AgAu4Zn2Al (R-3m, No. 166)
functional: r²SCAN
elastic constant C11: 176 GPa
elastic constant C12: 118 GPa
elastic constant C13: 95.4 GPa
elastic constant C33: 174 GPa
elastic constant C44: 13.7 GPa
elastic constant C14: -14.9 GPa

Mg2Sn9O13 (C2/m, No. 12)
functional: r²SCAN
elastic constant C44: 38.1 GPa
elastic constant C55: 47.2 GPa
elastic constant C66: 28.7 GPa
elastic constant C15: -36.5 GPa
elastic constant C25: -8.2 GPa
elastic constant C35: -13.7 GPa

ordered Mg0.5Hg0.5Te (Pmn21, No. 31)
functional: r2SCAN+rVV10
elastic constant C44: 18.7 GPa
elastic constant C55: 19.1 GPa
elastic constant C66: 7.5 GPa

C10H11FINO2 (P-1, No. 2)
functional: r2SCAN+rVV10
elastic constant C11: 25.6 GPa
elastic constant C12: 8.0 GPa
elastic constant C13: 7.4 GPa
elastic constant C22: 15.6 GPa
elastic constant C23: 7.5 GPa
elastic constant C33: 24.1 GPa